Calculated properties

| Compound | Symmetry | Case | Method | Remark | Result |
|---|---|---|---|---|---|
| magnesium zinc tungsten oxide MgZn$_{3}$W$_{4}$O$_{16}$ | P2, No. 3 | neutral Mg self-interstitial (Mg$_{i}$), cell size N$_{atoms}$ = 24 | M08-HX | - | calculated energy gap between occupied and unoccupied states 4.355 eV; cell spin magnetic moment 0.000 μB; maximum atom-resolved spin moment 0.816 μB |
| orthorhombic BaSi$_{2}$ | - | substitutional Ti impurity at the Si site (TiSi) (site 2 of 3), 1 of 16 replaced | HSE06 hybrid DFT | - | calculated energy gap between occupied and unoccupied states 0.000 eV; cell spin magnetic moment 2 μB; maximum atom-resolved spin moment 1.271 μB |
| scandium indium aluminum nitride Sc$_{2}$In$_{2}$AlN$_{5}$ | R$\bar{3}$m, No. 166 | substitutional Ti impurity at the Sc site (TiSc), 1 of 8 replaced | HSE06 hybrid DFT | - | calculated energy gap between occupied and unoccupied states 0.000 eV |
| Mn2Cr3FeO8 | R-3m | neutral O vacancy (next to 3 Cr and 1 Mn), 28-atom cell | r2SCANh | - | calculated energy gap between occupied and unoccupied states 1.231 eV; cell spin magnetic moment 8 μB; maximum atom-resolved spin moment 4.240 μB |
| zirconium iodide ZrI$_{3}$ | P6$_{3}$/mcm, No. 193 | substitutional Te impurity at the I site (TeI), dopant: Te, 5.56% | HSE06+D3(BJ) | - | calculated energy gap between occupied and unoccupied states 0.000 eV |
| 2H-YCuO$_{2}$ | P6$_{3}$/mmc, No. 194 | substitutional Ni impurity at the Cu site (NiCu), 1 of 8 replaced | HSE06 hybrid DFT | - | calculated energy gap between occupied and unoccupied states 2.064 eV; cell spin magnetic moment 1 μB; maximum atom-resolved spin moment 0.979 μB |
| magnesium indium oxide Mg$_{3}$In$_{2}$O$_{6}$ | R3m, No. 160 | substitutional Pb impurity at the In site (PbIn) (5-fold site), 1 of 6 replaced | B3LYP | - | calculated energy gap between occupied and unoccupied states 0.000 eV |
| Pb$_{3}$Sn$_{3}$SSe$_{5}$ | P3m1, No. 156 | substitutional Sb impurity at the Sn site (SbSn) (site 2 of 3), 1 of 12 replaced | DFT (PBEsol) | - | calculated energy gap between occupied and unoccupied states 0.000 eV |
| keatite (SiO$_{2}$) | P4$_{3}$2$_{1}$2, No. 96 | substitutional Ga impurity at the Si site (GaSi) (site 1 of 2), 1 of 12 replaced | revTPSS | doubtful | calculated energy gap between occupied and unoccupied states 0.069 eV |
| MgBeSi2P4 | I-4 | Ga substituting for Si (site 1 of 2), 1 in 10 | PBEsol+D3 | - | calculated energy gap between occupied and unoccupied states 0.000 eV |
| In$_{2}$Ga$_{5}$GeP$_{2}$As$_{6}$ | P1, No. 1 | near configuration | r2SCAN+D3(BJ)-ATM | - | calculated energy gap between occupied and unoccupied states 0.000 eV |
| InGa$_{5}$P$_{4}$As$_{2}$ | Pm, No. 6 | neutral Ga vacancy (VGa) (site 3 of 5), cell size N$_{atoms}$ = 24 | vdW-DF-C09 | - | calculated energy gap between occupied and unoccupied states 0.000 eV |
| Pb2Sn4S3Se3 | P-3m1 | As substituting for Se (next to 6 Sn), 1 in 9 | HSE06 hybrid DFT | - | calculated energy gap between occupied and unoccupied states 0.000 eV |
| barium lead tin oxide Ba$_{4}$PbSn$_{3}$O$_{12}$ | Im$\bar{3}$m, No. 229 | substitutional Cr impurity at the Sn site (CrSn), 1 of 6 replaced | HSE06 hybrid DFT | - | calculated energy gap between occupied and unoccupied states 2.008 eV; cell spin magnetic moment 2 μB; maximum atom-resolved spin moment 2.047 μB |
| Sc$_{2}$Ga$_{2}$GeO$_{8}$ | C2/m, No. 12 | neutral Sc self-interstitial (Sc$_{i}$), cell size N$_{atoms}$ = 26 | GW (G0W0@HSE06) | - | calculated energy gap between occupied and unoccupied states 1.840 eV |
| CuC$_{4}$N$_{2}$H$_{4}$Cl$_{2}$ | - | neutral Cl vacancy (VCl) in a sheet, cell size N$_{atoms}$ = 26 | HSE12 | - | calculated energy gap between occupied and unoccupied states 1.479 eV; cell spin magnetic moment 1 μB; maximum atom-resolved spin moment 0.708 μB |
| Sn$_{4}$GeSi$_{3}$ | Amm2, No. 38 | substitutional Al impurity at the Ge site (AlGe), 1 of 4 replaced | DFT (PBEsol) | - | calculated energy gap between occupied and unoccupied states 0.000 eV |
| orthorhombic CaGe$_{2}$O$_{5}$ | - | substitutional Sn impurity at the Ca site (SnCa), 1 of 4 replaced | N12 | - | calculated energy gap between occupied and unoccupied states 1.024 eV |
| barium indium oxide Ba$_{2}$In$_{2}$O$_{5}$ | C2/c, No. 15 | neutral In vacancy (VIn), cell size N$_{atoms}$ = 36 | PBEsol+D3 | - | calculated energy gap between occupied and unoccupied states 0.087 eV |
| pseudobrookite-type MgTi$_{2}$O$_{5}$ | - | substitutional Ca impurity at the Ti site (CaTi), 1 of 12 replaced | DD-r2SCANH | - | calculated energy gap between occupied and unoccupied states 0.559 eV; cell spin magnetic moment 0.000 μB; maximum atom-resolved spin moment 0.554 μB |
| Pb$_{4}$SnS$_{3}$Se$_{2}$ | Imm2, No. 44 | neutral Sn antisite on the S site (SnS) (site 3 of 3), cell size N$_{atoms}$ = 30 | HSE06 hybrid DFT | - | calculated energy gap between occupied and unoccupied states 0.000 eV |
| fergusonite LuNbO$_{4}$ | - | substitutional P impurity at the O site (PO) (4-fold site), dopant: P, 3.12% | AM05 | - | calculated energy gap between occupied and unoccupied states 0.476 eV |
| sodium magnesium copper fluoride NaMgCuF$_{6}$ | P312, No. 149 | neutral Cu self-interstitial (Cu$_{i}$), cell size N$_{atoms}$ = 27 | HISS | - | calculated energy gap between occupied and unoccupied states 2.496 eV; cell spin magnetic moment 5 μB; maximum atom-resolved spin moment 1.309 μB |
| scandium aluminum nitride ScAl$_{2}$N$_{3}$ | Cm, No. 8 | neutral N vacancy (VN) (site 1 of 6), cell size N$_{atoms}$ = 36 | B3LYP | - | calculated energy gap between occupied and unoccupied states 1.688 eV; cell spin magnetic moment 1 μB; maximum atom-resolved spin moment 0.156 μB |
| Ge5Si2 | R3m | neutral Ge vacancy (site 3 of 10), 42-atom cell | HSE06 hybrid DFT | doubtful: the run may have ended in a false, metastable or unconverged electronic or spin state | calculated energy gap between occupied and unoccupied states 0.000 eV |
| In$_{2}$Al$_{4}$N$_{5}$As | P3m1, No. 156 | neutral In vacancy (VIn) (site 1 of 2), cell size N$_{atoms}$ = 48 | HSE06 hybrid DFT | - | calculated energy gap between occupied and unoccupied states 0.000 eV |
| SO$_{3}$ | P2$_{1}$/c, No. 14 | substitutional Sn impurity at the S site (SnS), 1 of 8 replaced | HISS | - | calculated energy gap between occupied and unoccupied states 4.693 eV; cell spin magnetic moment 2 μB; maximum atom-resolved spin moment 0.860 μB |
| Ga$_{2}$NP | Cm, No. 8 | neutral N vacancy (VN) (site 2 of 3), cell size N$_{atoms}$ = 24 | r2SCAN meta-GGA | - | calculated energy gap between occupied and unoccupied states 0.000 eV |
| Hg$_{2}$SeTe | R3m, No. 160 | neutral Te antisite on the Se site (TeSe) (site 2 of 2), cell size N$_{atoms}$ = 32 | HSE06 hybrid DFT | - | calculated energy gap between occupied and unoccupied states 0.000 eV |
| cubic perovskite SrSiO$_{3}$ | - | substitutional Er impurity at the Sr site (ErSr), dopant: Er, 25% | PBEsol+SOC | - | calculated energy gap between occupied and unoccupied states 0.000 eV |
| α-Cu$_{3}$V$_{2}$O$_{8}$ | - | substitutional Mo impurity at the vanadium site (Mo$_{V}$), 1 of 4 replaced | HSE06 hybrid DFT | - | calculated energy gap between occupied and unoccupied states 0.392 eV; cell spin magnetic moment 5 μB; maximum atom-resolved spin moment 0.756 μB |
| In3AsSb2 | P-4m2 | - | DFT (PBEsol) | - | calculated energy gap between occupied and unoccupied states 0.000 eV |